DFT results

| Crystal | Symmetry | System | Theory | Remark | Result |
|---|---|---|---|---|---|
| the gas-phase abstraction Ru(CH2CHCHCH2)(PhEt) + Cl → Ru(cyclo[C(CHCH3)CHCHCHCHCH])(CH2CHCHCH2) + HCl | - | PhEt: ethylbenzene | ωB97X-D3(BJ) | - | S(TS) − S(separated reactants) at 298 K and 1 bar on the doublet spin surface -118.9 J/(mol K); change in zero-point energy on going from the free reactants to the doublet transition state -16.2 kJ mol⁻¹ |
| vacant N site close to the coherent, pseudomorphic Al0.25Ga0.75N/GaN(0001) interface | - | in GaN, 6.2 Å from interface 2 (GaN (000-1), N face, against Al0.25Ga0.75N), 4 Ga neighbours | HSE06 | one site in one model | M_tot (spin) for charge state -1 0.00 μB; R_min(Ga-Ga) across the vacancy (charge -1) 2.66 Å |
| Ruddlesden-Popper Sr2TiO4 with 2 Hf for Ti in 4 formula units | - | lowest arrangement found, stress-free, space group P21/c, the ideal Ruddlesden-Popper cell's axes a ≤ b | LDA | the same calculation in r2SCAN+rVV10 missed its lab check | soft TO mode frequency for E ∥ a 146 1/cm; soft-mode frequency ω_s in the b direction 146 1/cm; soft phonon frequency for polarization along c 225 1/cm; a-axis soft-mode contribution normalized to the a-axis ionic dielectric constant 0.16; b-axis soft-mode contribution normalized to the b-axis ionic dielectric constant 0.16; soft-mode fraction of the ionic dielectric tensor component ε_ion,cc 0.12 |
| BN | F-43m | C on B's site next to a vacancy of N, in its lowest form at each charge | DD-r2SCAN | not checked against measurements | relaxation volume ΔV_rel of the +1 charge state, Fermi energy at the valence band edge -1.6 Å^3; trace of the relaxation volume tensor for q = +1, E_F at the CBM -1.0 Å^3; biaxial strain coefficient of the formation energy ((001) plane, tensile strain positive) in charge state +1, Fermi energy at the valence-band maximum 66 meV/%; strain derivative of the defect formation energy for uniaxial stress along [110] (tensile strain positive), charge state +1, E_F at the VBM, minimum over defect orientations -27 meV/%; formation energy change per unit tensile strain under [110] uniaxial stress, highest value over orientations, q = +1, E_F at the valence band maximum 94 meV/% |